Task: estimate the r2SCAN result for interstitial O in Ti2AlN (P63/mmc) (most stable site, O next to 3 Al and 2 Ti).
Answer: minimum O-Al distance 1.90 Å, minimum O-Ti distance 2.15 Å and distance between the O atom and the closest Al site of the perfect lattice 1.72 Å